DFT results

rhombohedral HgMnS2 [R3m] / r2SCAN+rVV10 / largest principal effective mass of holes 3.61 m_e / energy separation between the highest and second-highest valence bands at the VBM k-point 0.18 eV / closest approach in energy of the next band to the lowest conduction band in the vicinity of the CBM 1.79 eV / minimum splitting between the top two valence bands near the VBM 0.07 eV
monoclinic Hg3Al2S4 [C2/m] / r2SCAN+D4 / heat of formation -0.74 eV per atom
orthorhombic SrMg4Sb [Cmcm] / PBEsol / magnetization M 0.00 μ_B/atom
trigonal LuAgSe2 [P-3m1], temperature: 300, carriers: holes, doping: 19 / phonons at Γ and the response to a field (r2SCAN+rVV10) / static dielectric constant εs (AMSET input) 19.9 / effective polar-mode energy Epo 20 meV
rhombohedral LuBN2 [R-3m] / PBE / heat of formation -1.34 eV per atom
half-Heusler YPtSb / r2SCAN / heat of formation -1.36 eV per atom
hexagonal WMoS4 [P-6m2] / HSE06+D3 / magnetization M 0.00 μ_B/atom
Y2O2(O2) [P21/c] / r2SCAN+rVV10 / heat of formation -3.27 eV per atom
cubic Y3In [Pm-3m] / r2SCAN / V/N 29.0 Å³ per atom
Li3NbS4 [P-43m], temperature: 600, bands: hse06, doping: 21 / Boltzmann transport at a constant relaxation time (r2SCAN's bands fitted to HSE06's, with spin-orbit coupling) / S (p-type, 10²¹ cm⁻³, 600 K, constant τ) 186 μV K⁻¹ / inertial (conductivity) effective mass at 10²¹ holes/cm³ and 600 K 2.54 m_e / complexity factor Nv*K* for p-type doping of 10²¹ carriers/cm³ at 600 K 2.2 / maximum p-type power factor at 600 K (τ = 10 fs) 38.3 μW/(cm K²) / p-type PF_max (best axis, 600 K, τ = 10 fs) 38.3 μW/(cm K²) / thermoelectric power factor (PF) anisotropy ratio, best/worst axis, with hole doping optimised for the best axis (T = 600 K) 1.0
trigonal CaZr2N3 [P-3m1] / r2SCAN / heat of formation -1.83 eV per atom
trigonal LaSnSbO6 [P312] / PBEsol, on the structure from HSE06, of the electrons alone / refractive index calculated with the PBEsol functional 1.997 / birefringence Δn calculated with PBEsol 0.082